First-principles data

PBEsol ΔSCF on r2SCAN+rVV10 geometries gives a surface Zn atom (bonded to 3 O, and to O of the adsorbate; level with the adsorbate-free surface's top heavy atom) beside reacted acetic acid (split into C2H3O2 (on Zn) and H (on O)) on clean wurtzite ZnO(10-10) (areal coverage of 0.75 per square nanometer) (remark: its calibration, in a metal, may not carry over; other products may be lower) a BE(Zn 2p3/2) relative to E_vac of the surface prior to adsorption (single-line experimental calibration) of 1026.61 eV.